Computed values

GaAlO<sub>3</sub> (Cm), under biaxial strain of +1.5% in the (100) plane
functional: WC
mean electron effective mass: 0.31 electron masses

ordered Mg<sub>0.5</sub>Cd<sub>0.5</sub>S (P3m1), -1% strain applied along the [1-100] axis
functional: GGA-PBE
remark: without LO-TO splitting
highest zone-center phonon frequency: 318 cm⁻¹

CuPt-ordered Ga2PAs (R3m)
functional: GFN1-xTB (tight binding)
shear modulus (Hill average): 34.31 GPa
Young's modulus (Hill average): 87.12 GPa
elastic constant C11: 115.0 GPa
elastic constant C12: 41.36 GPa
elastic constant C13: 33.32 GPa
elastic constant C33: 121.1 GPa

HfSiGe<sub>2</sub>O<sub>8</sub> (P-1)
functional: GGA-PBE
mean electron effective mass: 0.33 electron masses

InAlO<sub>3</sub> (P6<sub>3</sub>/mmc), +0.5% strain applied along the [0001] axis
functional: DFT-LDA
calculated band gap: 2.27 eV

ScBiSe<sub>2</sub>Te, sheet
functional: GGA-PBE
remark: without LO-TO splitting
highest zone-center phonon frequency: 245 cm⁻¹

ordered WS<sub>0.5</sub>Se<sub>1.5</sub> (P3m1)
functional: r²SCAN
remark: doubtful: it includes the strain energy of another functional's geometry
formation energy: -0.66 eV per atom

sodium bismuth sulfide (R-3m), under biaxial strain of +0.8% in the (0001) plane
functional: GGA-PBE
volume: 24.6 Å³ per atom

ordered In<sub>0.25</sub>Al<sub>0.75</sub>N (Cm)
functional: PBE0
calculated smallest direct gap: 4.428 eV

GeSi4 (R3m), -2.25% uniaxial strain along [11-20], other dimensions held
functional: Tersoff (force field)
energy relative to the unstrained cell: 5.779 meV/atom
uniaxial stress, positive in tension: -4.041 GPa

antimony selenide (Pnma), +1.5% strain applied along the [010] axis
functional: PBE+D3(BJ)
calculated band gap: 0.74 eV
experiment: unstrained Sb2Se3 (Pnma): band gap 1.2 eV (300 K)

Ti<sub>2</sub>AlN (P6<sub>3</sub>/mmc), (10-10) in-plane biaxial strain of +1%, no out-of-plane cell relaxation
functional: r²SCAN
density of states within about 0.2 eV of the Fermi level: 0.459 states/eV per atom